Simulation summary

| compound | space group | theory | result |
|---|---|---|---|
| Y2Pt4AgGe3 | P-4m2, #115 | r²SCAN | imaginary part of the interband dielectric function at 3 eV 12; imaginary part of the interband dielectric function at 5 eV 6.9 |
| Zr5Sn3S | P63/mcm, #193 | r²SCAN | imaginary part of the interband dielectric function at 3 eV 14; imaginary part of the interband dielectric function at 5 eV 11 |
| YPdAs | P63mc, #186 | r²SCAN | imaginary part of the interband dielectric function at 3 eV 12; imaginary part of the interband dielectric function at 5 eV 7.9 |
| Sc3AuZn2 | P4/mmm, #123 | r²SCAN | imaginary part of the interband dielectric function at 3 eV 10; imaginary part of the interband dielectric function at 5 eV 7.7 |
| Y4Ni2C5 | Pmm2, #25 | r²SCAN | imaginary part of the interband dielectric function at 3 eV 8.9; imaginary part of the interband dielectric function at 5 eV 5.3 |
| ScHfCo2 | Fm-3m, #225 | r²SCAN | imaginary part of the interband dielectric function at 3 eV 19; imaginary part of the interband dielectric function at 5 eV 13 |
| FeNiGa | P3m1, #156 | r²SCAN | imaginary part of the interband dielectric function at 0.5 eV 40; imaginary part of the interband dielectric function at 0.75 eV 27; imaginary part of the interband dielectric function at 1 eV 21; imaginary part of the interband dielectric function at 1.25 eV 15; imaginary part of the interband dielectric function at 1.5 eV 16; imaginary part of the interband dielectric function at 2 eV 16 |
| Ba2Al2Si3 | C2/m, #12 | r²SCAN | imaginary part of the interband dielectric function at 3 eV 16; imaginary part of the interband dielectric function at 5 eV 7.5 |
| Ti5PdZn2 | I4/mmm, #139 | r²SCAN | imaginary part of the interband dielectric function at 0.5 eV 87; imaginary part of the interband dielectric function at 0.75 eV 56; imaginary part of the interband dielectric function at 1 eV 48; imaginary part of the interband dielectric function at 1.25 eV 37; imaginary part of the interband dielectric function at 1.5 eV 25; imaginary part of the interband dielectric function at 2 eV 16 |
| Ca4Ga2Si5 | P2/m | r²SCAN | imaginary part of the interband dielectric function at 3 eV 10; imaginary part of the interband dielectric function at 5 eV 7.9 |
| Sc4GaC2Bi | P-6m2, #187 | r²SCAN | imaginary part of the interband dielectric function at 3 eV 7.9; imaginary part of the interband dielectric function at 5 eV 8.0 |
| Hf6NiSb2 | P-62m | r²SCAN | imaginary part of the interband dielectric function at 0.5 eV 25; imaginary part of the interband dielectric function at 0.75 eV 32; imaginary part of the interband dielectric function at 1 eV 28; imaginary part of the interband dielectric function at 1.25 eV 28; imaginary part of the interband dielectric function at 1.5 eV 29; imaginary part of the interband dielectric function at 2 eV 18 |
| Ca2PdCu | P21/m, #11 | r²SCAN | imaginary part of the interband dielectric function at 0.5 eV 23; imaginary part of the interband dielectric function at 0.75 eV 23; imaginary part of the interband dielectric function at 1 eV 24; imaginary part of the interband dielectric function at 1.25 eV 21; imaginary part of the interband dielectric function at 1.5 eV 16; imaginary part of the interband dielectric function at 2 eV 12 |
| ZrRh2 | C2/m, #12 | r²SCAN | imaginary part of the interband dielectric function at 0.5 eV 83; imaginary part of the interband dielectric function at 0.75 eV 45; imaginary part of the interband dielectric function at 1 eV 33; imaginary part of the interband dielectric function at 1.25 eV 30; imaginary part of the interband dielectric function at 1.5 eV 28; imaginary part of the interband dielectric function at 2 eV 24 |
| Y2RuCuC | P4/mmm, #123 | r²SCAN | imaginary part of the interband dielectric function at 3 eV 9.2; imaginary part of the interband dielectric function at 5 eV 7.6 |
| Ca4RhCu3 | Pmm2, #25 | r²SCAN | imaginary part of the interband dielectric function at 3 eV 7.0; imaginary part of the interband dielectric function at 5 eV 3.1 |